First-principles data

compound  space group  system  functional  result
orthorhombic GaZn<sub>2</sub>Sc  #63  -  PET-OMat-S (machine-learned potential)  shear modulus (VRH average) 45.91 GPa; E<sub>VRH</sub> 115.7 GPa; Poisson's ratio (Hill) 0.260; v<sub>L</sub> (polycrystal) 4.860 km s⁻¹; transverse wave speed c<sub>T</sub> in a polycrystalline solid 2.768 km s⁻¹; θ<sub>D</sub>^el 356.2 K
YCuO3  Pbcm  -  r²SCANh  computed energy gap 2.09 eV
TaW4Cr4  I4/mmm  -  HSE06 hybrid DFT  computed energy gap 0.00 eV
triclinic Zr<sub>2</sub>TiHfO<sub>2</sub>  #1  at 3 GPa  mBEEF  density of states within about 0.4 eV of the Fermi energy 0.317 states/eV per atom
tetragonal GaInCo<sub>2</sub>Ir<sub>2</sub>Hf<sub>2</sub>  #115  +2% biaxial strain in the (001) plane, other dimensions held  r2SCAN meta-GGA  density of states within about 0.2 eV of the Fermi energy 0.611 states/eV per atom; average in-plane normal stress (+ tensile, − compressive) 8.180 GPa
rhombohedral Zr<sub>3</sub>Y<sub>5</sub>N<sub>8</sub>  #166  -  DFT (PBEsol)  formation energy -1.91 eV atom⁻¹
monoclinic Au<sub>5</sub>Cu  #12  -  r2SCAN meta-GGA  lattice parameter a 9.710 Å; lattice constant b 2.934 Å; length of lattice vector c 7.610 Å; ρ 17.42 g cm⁻³; ⟨d<sub>NN</sub>⟩ 2.734 Å; conventional unit-cell parameter β 112.8 °
Hf2Ga2C  R-3m  -  DFT (PBEsol)  ρ 9.940 g cm⁻³; ⟨d<sub>NN</sub>⟩ 2.319 Å; lattice parameter a 3.232 Å; length of lattice vector c 28.17 Å; mean distance between the gallium site and the 10 closest atoms 3.057 Å